* Ni2Si [Pnma], dissolved V, rich limits set by the pure elements or spontaneous vacancies, ignoring other compounds: PBEsol on r2SCAN geometries (remark: the same calculation in r2SCAN missed its lab check) activation energy for Ni-vacancy-mediated diffusion at equilibrium under Ni-rich conditions, referenced to the most stable site 3.64 eV, Si-rich equilibrium activation enthalpy of diffusion via V_Ni, with its most stable site as the zero of energy 1.76 eV
* NiSi2 [Fm-3m, no. 225], dissolved Co, rich limits set by the pure elements or spontaneous vacancies, ignoring other compounds: RPBE on r2SCAN geometries (remark: the same calculation in r2SCAN missed its lab check; this route is in doubt) activation energy for Ni-vacancy-mediated diffusion at equilibrium under Ni-rich conditions, referenced to the most stable site 5.67 eV, Ni-rich equilibrium activation enthalpy of diffusion via V_Si, with its most stable site as the zero of energy 1.66 eV, Si-rich equilibrium activation enthalpy of diffusion via V_Ni, with its most stable site as the zero of energy 4.73 eV, activation energy for Si-vacancy-mediated diffusion at equilibrium under Si-rich conditions, referenced to the most stable site 3.54 eV
* Ni2Al3 [P-3m1, no. 164], dissolved Nb, rich limits set by the pure elements or spontaneous vacancies, ignoring other compounds: PBEsol on r2SCAN geometries (remark: the same calculation in r2SCAN missed its lab check; may not be converged with the cell's size; this route is in doubt) activation energy for Ni-vacancy-mediated diffusion at equilibrium under Ni-rich conditions, referenced to the most stable site 6.07 eV, Al-rich equilibrium activation enthalpy of diffusion via V_Ni, with its most stable site as the zero of energy 1.93 eV
* Ni3Si [Pm-3m, no. 221], dissolved Ta, rich limits set by the pure elements or spontaneous vacancies, ignoring other compounds: r2SCAN meta-GGA (remark: this method missed its lab check; this route is in doubt) activation energy for Ni-vacancy-mediated diffusion at equilibrium under Ni-rich conditions, referenced to the most stable site 4.40 eV, Si-rich equilibrium activation enthalpy of diffusion via V_Ni, with its most stable site as the zero of energy 1.76 eV